Calculated properties

## Fe6LiGe4 in R-3m, (0001)-oriented surface
DFT-r2SCAN results
surface energy σ: 1.36 J m⁻²

## MoGaZn2N4 in Pmn2_1
DFT-r2SCAN results
ρ_calc: 6.06 g/cm3
E_compound − E_competing phases: 124 meV/atom
E_coh per atom: 4.15 eV/atom